Cu2Au8Al3 (#65)
functional: r²SCAN
mean imaginary part of the interband dielectric function from 800 to 2500 nm: 56

PbO2 (#87)
functional: r²SCAN
elastic constant C16: -2.7 GPa

RhF6 (Pnma)
functional: r²SCAN+rVV10
m*h,∥c: 25 m_0
effective mass of holes in the b direction: 27 m_0
m*h,a: 34 m_0

Rb3OsBr2F6 (#164)
functional: r²SCAN
ΔHf: -2.2 eV atom⁻¹

BaSrCuGe2Si (#69)
functional: r²SCAN
occupation n_4p per Ge atom: 3.4
mean energy of the filled germanium 4p states measured from the Fermi level: -2.68 eV
occupation n_3p per Si atom: 3.4
mean energy of the filled silicon 3p states measured from the Fermi level: -2.62 eV

Sc3HfCu2 (#123)
functional: r²SCAN
incompressibility: 86 GPa

BaMn3(PO4)3 (#74)
functional: r²SCAN+U
EFG Vzz (Ba): 8.90 ×10²¹ V/m²
Ba-site field-gradient asymmetry parameter: 0.19
Ba quadrupolar coupling constant CQ (absolute value): 50.8 MHz
max. NQR freq. (Ba): 25.5 MHz

LaNiAs (#187)
functional: r²SCAN
occupation n_5d per La atom: 2.1
occupation n_4f per La atom: 0.2
mean energy of the filled lanthanum 4f states measured from the Fermi level: -1.84 eV
occupation n_3d per Ni atom: 8.9
mean energy of the filled nickel 3d states measured from the Fermi level: -1.71 eV
occupation n_4s per As atom: 1.5